DFT results

According to r2SCAN with semicore states, a Ga atom (bonded to 4 O at 1.79 to 1.86 Å) in low-density a-InGaZnO4 model with ρ = 5.24 g·cm⁻³ (quenched structure 6, no defects) (remark: such values missed their lab check; a learned potential made the glass) has a ⁷¹Ga quadrupole coupling C_Q (eQV_zz/h) of 14.8 MHz.
According to LAK on r2SCAN geometries, a Ga atom (bonded to 4 O; 2.51 Å from the defect) at interstitial H (charge -1; as a hydroxyl; nearest metals Ga at 2.4 Å, Ga at 2.5 Å, Ga at 2.5 Å, Ga at 2.7 Å and In at 3.3 Å) in non-crystalline In–Ga–Zn oxide with [In]:[Ga]:[Zn] = 1:3:2 (remark: such values missed their lab check; a learned potential made the glass; it may ionize in a larger cell; metals trap two of the electrons, and in HSE06 such forms are almost never as stable as charge +1) has a ⁷¹Ga quadrupole coupling C_Q (eQV_zz/h) of -32.7 MHz.
According to r2SCAN, a Ga atom (bonded to 4 O; 2.44 Å from the defect) at interstitial H (charge +1; as a hydroxyl; nearest metals Ga at 2.3 Å, Ga at 2.4 Å, Ga at 2.4 Å, Ga at 2.8 Å and Ga at 3.0 Å) in am-Ga2O3 (remark: such values missed their lab check; a learned potential made the glass) has a ⁷¹Ga quadrupole coupling C_Q (eQV_zz/h) of -16.8 MHz and a quadrupolar asymmetry of 0.41.
According to LAK on r2SCAN geometries, a Ga atom (bonded to 4 O at 1.85 to 1.97 Å) in non-crystalline In–Ga–Zn oxide with [In]:[Ga]:[Zn] = 2:1:1 (quenched structure 7, no defects) (remark: such values missed their lab check; a learned potential made the glass) has a ⁷¹Ga quadrupole coupling C_Q (eQV_zz/h) of 29.4 MHz.
According to r2SCAN, a Ga atom (bonded to 4 O; 3.83 Å from the defect) at an O vacancy (charge 0; the missing O was bonded to 1 Ga and 2 Zn; nearest metals Ga at 1.4 Å, Zn at 1.6 Å, Zn at 2.2 Å, Ga at 3.1 Å and Ga at 3.5 Å) in amorphous oxide of Ga and Zn in the atomic ratio 1:1 (remark: such values missed their lab check; a learned potential made the glass; the sign means little, as η is near 1) has a ⁷¹Ga quadrupole coupling C_Q (eQV_zz/h) of 19.1 MHz and a quadrupolar asymmetry of 0.95.
According to HSE06 on r2SCAN geometries, a Ga atom (bonded to 4 O; to 5 O without the defect; 2.26 Å from the defect) at an O vacancy (charge 0; the missing O was bonded to 4 Ga; nearest metals Ga at 1.8 Å, Ga at 2.1 Å, Ga at 2.3 Å, Ga at 2.3 Å and Ga at 3.2 Å) in amorphous oxide of In and Ga in the atomic ratio 1:2 (remark: such values missed their lab check; a learned potential made the glass) has a ⁷¹Ga quadrupole coupling C_Q (eQV_zz/h) of 18.6 MHz.
According to LAK on r2SCAN geometries, a Ga atom (bonded to 5 O; 2.78 Å from the defect) at interstitial H (charge +1; as a hydroxyl; nearest metals Ga at 2.4 Å, Ga at 2.5 Å, Ga at 2.8 Å, Ga at 2.8 Å and In at 3.2 Å) in non-crystalline In–Ga–Zn oxide with [In]:[Ga]:[Zn] = 2:3:1 (remark: such values missed their lab check; a learned potential made the glass) has a ⁷¹Ga quadrupole coupling C_Q (eQV_zz/h) of 13.6 MHz.
At the r2SCAN level, a Ga atom (bonded to 4 O; 3.47 Å from the defect) at interstitial H (charge -1; as a hydroxyl; nearest metals In at 2.6 Å, In at 2.6 Å, In at 2.7 Å, Ga at 2.8 Å and Ga at 2.9 Å) in amorphous oxide of In and Ga in the atomic ratio 3:1 (remark: such values missed their lab check; a learned potential made the glass; it may ionize in a larger cell; metals trap two of the electrons, and in HSE06 such forms are almost never as stable as charge +1) shows a ⁷¹Ga quadrupole coupling C_Q (eQV_zz/h) of 19.8 MHz and a quadrupolar asymmetry of 0.12.